Calculated properties

[r²SCAN+rVV10] a-As2Se3, reaction Se-Se + HF → Se-F + H-Se of one molecule with one Se-Se bond, lowest found in a search over such bonds (remark: barely checked against measurements; a learned potential made the glass; probably about 0.2 eV too low, to judge by coupled cluster on molecules; the attacked bond doesn't fully break; a higher saddle may lie on the way): energy of the transition state with respect to the separated reactants (free molecule and glass) = 1.46 eV
[a mean-field microkinetic model on RPBE//rev-vdW-DF2 (worse than guessing on published processes)] MoBr4/SiCl4/H2 thermal ALD of Mo5Si3 (dosed in that order) on Si-terminated Mo5Si3(110), doses: 10 Pa for 2 s then 100 Pa for 10 s then 100 Pa for 10 s, with 5 s purges (remark: this model missed its lab check; growth from the precursor alone may be false; some by-products' volatility is assumed; no growth of Mo5Si3; that may be false, as this functional puts deposition too far uphill): net per-cycle Mo growth at 100 °C = 0.00 atoms/nm², net per-cycle Si growth at 100 °C = 0.00 atoms/nm², net per-cycle Mo growth at 200 °C = 0.00 atoms/nm², net per-cycle Si growth at 200 °C = 0.00 atoms/nm²
[rev-vdW-DF2//r²SCAN+rVV10] rearranged, initially bare monoclinic ZrO2(001) surface at an adsorbed HF coverage of 16.8 nm⁻², removal of one surface atom as H2O(g), 1.07 nm² cell (remark: not checked against measurements; a rebuilt layer, which a real surface needn't reach; an upper bound): ΔE_removal at the most favorable site found, with any ligands drawn from the surface = 1.03 eV
[r²SCAN-D4//ωB97X-D3(BJ)] gas-phase dissociative ionization e⁻ + W(CO)5(SMe2) → W(CO)4(SMe2) + CO⁺ + 2 e⁻ (remark: not checked against measurements): thermodynamic threshold (T = 0 K) = 15.77 eV